WSi2 (I4/mmm, No. 139), vanadium diffusion by exchange with a vacancy, occupying the W lattice site, associated with a missing W atom by r2SCAN => vanadium Bader net charge in the minimum-energy state 0.85 e, local magnetic moment on V in the most stable configuration 0 μB, relaxation volume Ω_rel of the lowest-energy state -5.2 Å3, minimum V-Si distance in the ground state 2.55 Å, minimum V-W distance in the ground state 3.21 Å
TaN (P-6m2), V migration by the interstitial mechanism by r2SCAN => Bader charge on V at the saddle point 0.75 e, m_V at the TS 0 μB, relaxation volume at the saddle point 20.5 Å3, d_min(V-N) at the TS 1.70 Å, d_min(V-Ta) at the TS 2.15 Å